Calculated properties

Compound & Case & Method & Remark & Change in the ferromagnetic slab's spin moment on coating [μB per molecule] \\
\hline
bare (111)-oriented nickel surface & ordered monolayer of the thiol C11H22S (R-SH → RS* + ½ H2, R = undec-10-enyl), 2-molecule cell, 5.5 molecules/nm² & optB88-vdW on rev-vdW-DF2 geometries & not checked against measurements; uncertain by about 0.2 μB & -0.3 \\
bare (0001)-oriented cobalt surface & ordered monolayer of the alkyne C8H6 (R-C≡CH → RCC* + ½ H2, R = phenyl), 1-molecule cell, 3.17 molecules/nm² & optB88-vdW on rev-vdW-DF2 geometries & not checked against measurements; uncertain by about 0.2 μB & -1.6 \\